First-principles data

Within ωB97M-V//ωB97X-D3(BJ), the gas-phase reaction WF3(OH)⁻ → WF3⁻ + OH (remark: not checked against measurements) is found to have a dissociation energy at 0 K of 4.92 eV.

Within ωB97M-V//ωB97X-D3(BJ), the gas-phase dissociation Si(vinyl)Cl⁺ → Si(vinyl) + Cl⁺ (remark: not checked against measurements) is found to have a dissociation energy at 0 K of 9.05 eV.